Within rMS-RPBEl, CuCo2Ni (I-4m2) is found to have a density of states within about 0.2 eV of the Fermi energy of 0.891 states/eV per atom, an average band velocity magnitude at EF of 2.741 10⁵ m/s, a spin polarisation near the Fermi level of -67.98 % and a largest local magnetic moment (spin contribution) of 1.930 μ_B.
TlAlW2O8 (P-3m1) was studied in AM05 (remark: doubtful), where its CBM effective mass equals 2.82 m_0.